{"formula": "Li₂HgCl₃I", "sg": "P1, No. 1", "xc": "r²SCAN", "atomic volume [Å³/atom]": 28}